(11-20) CaPdCuZn surface in R3m, 6.4 Å thick film
functional: r2SCAN
mean distance to the nearest neighbour: 2.576 Å
distance between the film's outermost nuclei: 4.269 Å
shortest distance between two atoms: 2.459 Å

(11-20) NaScS2 surface in R-3m, 3.7 Å thick film
functional: r2SCAN
electron affinity: 2.88 eV

NbNi2Sn in Fm-3m, (110) surface, 6.5 Å film
functional: PBEsol
density of states within about 0.2 eV of the Fermi level: 0.968 states/eV per atom

PtCu2 in I4_1/amd
functional: r²SCAN+SOC
volume: 12.8 Å³/atom

cementite (iron carbide)
functional: r2SCAN
formation energy: 0.13 eV/atom
measured: formation enthalpy = 25.1 kJ/mol (298 K)

(100) Zr3SiN surface in Cmcm, 6.9 Å thick film
functional: HSEsol
density of states within about 0.2 eV of the Fermi level: 0.585 states/eV per atom

Pb5SSe3Te in Cm
functional: r2SCAN
remark: doubtful
mean electron effective mass: 0.16 m_e

Ca4MnHgO6 in C2/m
functional: r²SCAN50
net magnetic moment: 0.42 μB/atom

LaCu2O4 in I41/a, neutral Cu vacancy, 28-atom cell, from the pure elements
functional: BEEF-vdW
remark: doubtful: it includes the strain energy of another functional's geometry
formation energy: 2.76 eV

monoclinic molybdenum ditelluride, atomically thin sheet, 1-layer
functional: rev-vdW-DF2
remark: doubtful: the average over energy may be far from the value at the Fermi level itself, and can even change the other way
density of states within about 0.2 eV of the Fermi level: 0.230 states/eV per atom

(100) Ba3MgGe2 surface in Ibam, 11.5 Å thick film
functional: MACE-MPA-0 (machine-learned potential)
surface energy: 0.51 J/m2

(0001) ZrZn3 surface in P6_3/mmc, 4.3 Å thick film
functional: LDA
remark: doubtful
density of states within about 0.2 eV of the Fermi level: 0.861 states/eV per atom

Zr5Co2Ga in I4/mcm
functional: r2SCAN
lattice constant a: 7.194 Å
lattice constant c: 11.62 Å

ilmenite-type zinc metasilicate, Pt dopant on a Zn site (Pt(Zn)), Pt doping level: 25%
functional: HSE06
lattice constant a: 4.755 Å
lattice constant c: 14.28 Å
mean distance from the doped site to its 3 nearest neighbours: 2.155 Å
change in volume per atom: 3.836 %

InAl2P3 in Cc
functional: WC
remark: doubtful: it includes the strain energy of another functional's geometry
formation energy: -0.48 eV/atom

NaSO4 in P-1, (001) surface, 11.5 Å film
functional: HSE06
ionization energy: 8.54 eV

Ge2SnF8 in C2/m, atomically thin sheet, 3-layer stack
functional: r²SCAN+rVV10+SOC
ionization energy: 7.37 eV

(11-20) Ni2AgAl3 surface in P3m1, 6.9 Å thick film
functional: LDA
remark: doubtful: it includes the strain energy of another functional's geometry
surface energy: 1.59 J/m2

MnN (manganese mononitride) in I4/m
functional: HISS
density of states within about 0.2 eV of the Fermi level: 0.089 states/eV per atom

Ba3Ga2Si4 in C2/m
functional: r²SCAN+SOC
remark: doubtful: it includes the strain energy of another functional's geometry
formation energy: -0.51 eV/atom

Ba5Ag2Sn in Fmmm, Pb dopant on an Ag site (Pb(Ag)), 1 out of 8
functional: HSE06
substitution energy: -1.17 eV

(001) La2Rh2Zn surface in C2/c, 7.7 Å thick film
functional: HSE06
remark: doubtful: it includes the strain energy of another functional's geometry
surface energy: 1.23 J/m2

(11-20) SrPtZn surface in P-6m2, 6.5 Å thick film
functional: HSE06
density of states within about 0.2 eV of the Fermi level: 0.330 states/eV per atom

Ca3MgO4 in Pmmm, Li substituting for Mg, 1 in 4
functional: SevenNet-0 (machine-learned potential)
remark: doubtful
substitution energy: 2.13 eV